DFT results

r²SCAN ΔSCF on r²SCAN+rVV10 geometries run on half-monolayer (2×1) phase of O in triply coordinated sites on Mo(110), surface Mo atom (bonded to 2 O and 10 Mo, and to Ru of the adsorbate; 1.1 Å below the adsorbate-free surface's top heavy atom) beside intact adsorbed (benzene)(1,3-cyclohexadiene)ruthenium, adsorbed at an areal density of 0.89/nm² (remark: its lab check passed, but had no case like this; partly dissociated, with a bond stretched by over 18%; at best metastable, as a reacted form is lower) finished: core-level Mo 3d5/2 binding energy (from the Fermi level, calibrated to one measured line) = 228.16 eV, core-level Mo 3d5/2 binding-energy shift (relative to the substrate's own line) = 0.27 eV, initial-state part of the Mo 3d5/2 shift (relative to the substrate's own line) = 0.26 eV, final-state (screening) part of the Mo 3d5/2 shift (relative to the substrate's own line) = 0.01 eV
r²SCAN run on low-density non-crystalline InGaZnO4 (mass density 5.53 g/cm³), O atom (bonded to 2 In and 2 Zn; to 2 In and 1 Zn without the defect; 2.89 Å from the defect) at an O vacancy (charge 0; the missing O was bonded to 1 In and 2 Ga; nearest metals Ga at 1.5 Å, In at 1.7 Å, Ga at 2.5 Å, Zn at 3.3 Å and In at 3.4 Å) (remark: such values missed their lab check; a learned potential made the glass) finished: quadrupole coupling C_Q of ¹⁷O = -2.74 MHz, field-gradient asymmetry η = 0.47
PBEsol ΔSCF on r²SCAN+rVV10 geometries run on unfunctionalized (0001) face of hexagonal La2O3, surface O atom (bonded to 6 La; 2.0 Å below the adsorbate-free surface's top heavy atom) beside the adsorbed product of the step MoO2Cl2 → MoO2Cl* + Cl*, adsorbed at an areal density of 0.83/nm² (remark: its lab check passed, but had no case like this; the substrate's O line converged slowly; the product may have lower forms; a little less sure, as it converged slowly) finished: core-level O 1s binding-energy shift (relative to the substrate's own line) = -0.39 eV
r²SCAN+rVV10 on rescaled r²SCAN geometries run on ZrN in Fm-3m, cubic, interstitial Cl diffusion, at the energy minimum Cl displaces one N atom and sits on its lattice site (remark: not checked against measurements; the small cell strains the interstitial, raising its energy; the small cell strains the saddle, raising its energy) finished: migration barrier for diffusion in three dimensions (without zero-point energy) = 2.25 eV, migration barrier for diffusion in three dimensions (with zero-point energy from r2SCAN) = 2.24 eV
HSE06 on r²SCAN geometries run on Si in Fd-3m, cubic, C interstitial at the perfect 60° dislocation, Burgers vector 1/2⟨110⟩, line along ⟨110⟩, glide plane (111), core structure: glide set, with a 5/7 ring and its core atoms paired along the line, one defect per 15.4 Å of line (remark: the same calculation in r2SCAN missed its lab check) finished: binding energy to the dislocation (positive if they attract, Fermi level 0.23 eV above the valence band) = 1.85 eV, binding energy to the dislocation (positive if they attract, Fermi level 0.73 eV above the valence band) = 1.94 eV
ωB97X-D3(BJ) run on transition state of the gas-phase protolysis Ru(EtCp)(dmpd) + CH3OH → Ru(CH3O)(EtCp) + Hdmpd, singlet path; Hdmpd: 2,4-dimethyl-1,3-pentadiene, dmpd: 2,4-dimethylpentadienyl finished: H-C distance (forming bond) = 1.35 Å, H-C Mayer bond order (forming bond) = 0.57
HSE run on cubic GaAs, Co on the Ga site (CoGa), ground-state structure at each charge state q finished: change in formation energy at a hydrostatic volume change of -1.5% (charge -1, Fermi level at the valence band top) = -15 meV, change in formation energy at a hydrostatic volume change of +1.5% (charge -1, Fermi level at the valence band top) = 13 meV, change in formation energy at -2% biaxial strain in the (001) plane (charge -1, Fermi level at the valence band top) = -113 meV, change in formation energy at +2% biaxial strain in the (001) plane (charge -1, Fermi level at the valence band top) = -125 meV, change in formation energy at -1% strain under uniaxial stress along [110] (charge -1, Fermi level at the valence band top) = -66 meV, change in formation energy at +1% strain under uniaxial stress along [110] (charge -1, Fermi level at the valence band top) = -30 meV
rev-vdW-DF2 run on rutile RuO2 (remark: not checked against measurements; open d shells are described poorly without a U) finished: harmonic enthalpy of formation at 298 K (from solid Ru and O2 gas at 1 bar) = -1.160 eV/atom
optB88-vdW//r²SCAN+rVV10 run on amorphous HfO2 surface with an OH density of 6.7 nm⁻², reaction O-H* + HfCp(NMe2)3 → O-Hf(C5H5)(NMe2)2* + HNMe2 (HfCp(NMe2)3 = (cyclopentadienyl)tris(dimethylamido)hafnium) at a full inhibitor layer of iodoethane (bound by EtI → C2H5* + I*; 1.7 per nm²), lateral cell area: 1.19 nm² (remark: not checked against measurements; a spectator ligand has slipped on or left its metal; one patch of a glass that a learned potential made) finished: reaction energy (from the separated reactants to the adsorbed products) = -1.34 eV
r²SCAN run on an O dangling bond (backed by one Si) with added H near the interface of SiO2 on Si(110), 5.8 Å into the amorphous SiO2 from interface 1 (remark: one site in one model; this method missed its lab check) finished: O-H bond length (charge state 0) = 0.960 Å, harmonic O-H stretch wavenumber (charge state 0) = 3857 cm-1, anharmonic O-H stretch wavenumber (charge state 0) = 3689 cm-1, harmonic O-D stretch wavenumber (charge state 0) = 2808 cm-1, anharmonic O-D stretch wavenumber (charge state 0) = 2718 cm-1
LAK on r²SCAN geometries run on amorphous multicomponent oxide with In, Ga and Zn cations in a mole ratio of 1:3:2, Ga atom (bonded to 4 O and 1 H; to 4 O without the defect; 1.80 Å from the defect) at interstitial H (charge -1; as H on metal; nearest metals Zn at 1.6 Å, Ga at 1.8 Å, Zn at 2.8 Å, Zn at 2.9 Å and Ga at 2.9 Å) (remark: such values missed their lab check; a learned potential made the glass; usually not the lowest form at this charge) finished: quadrupole coupling C_Q of ⁷¹Ga = -13.7 MHz
r²SCAN+rVV10//rev-vdW-DF2 run on Rh(CH2CHCH2)(CO)* dissociation into Rh(CO)* and CH2CHCH2* on the Al/Rh-terminated RhAl(110) surface (remark: this method puts whole depositions too far uphill) finished: reaction energy (each species adsorbed separately) = 0.51 eV
HISS run on β-Si3N4 in P63/m, Sn on Si's site, net spin 1 μB at charge -1 and 0 μB at charge -2 (remark: one charge is never the lowest (negative U); it has rearranged away from the named sites; one vibration describes it poorly; such barriers missed their lab check, and real ones can be far lower) finished: classical capture barrier from the configuration-coordinate curves (electron capture at charge -1) = 0.05 eV, Marcus capture barrier (electron capture at charge -1) = 0.02 eV, Marcus capture barrier (hole capture at charge -2) = 0.40 eV
scalar-relativistic ωB97M-V run on pair of neutral V and Ta atoms in vacuum, lowest-lying state found, unrestricted orbitals (remark: unlike r2SCAN's) finished: net number of unpaired spins (0.35 Å apart) = 0.00, net number of unpaired spins (1.8 Å apart) = 2
HSE06-D3(BJ)//r²SCAN+rVV10 run on beta-ZrF4 (-111), reaction Zr(OCH3)2* + 2 F* → Zr vacancy + ZrF2(OCH3)2(g) at a top Zr atom (originally bonded to 6 F), lateral cell area of 1.80 nm² (remark: not checked against measurements) finished: desorption energy of the etch product = 2.80 eV
PBE0-D3(BJ) run on gaseous LaCl3 finished: dipole moment = 1.69 D, HOMO energy = -8.90 eV, computed HOMO-LUMO gap = 6.33 eV, zero-point energy = 6.7 kJ/mol, standard entropy at 298 K = 358 J/(mol K), harmonic wavenumber of the strongest infrared band = 326 cm-1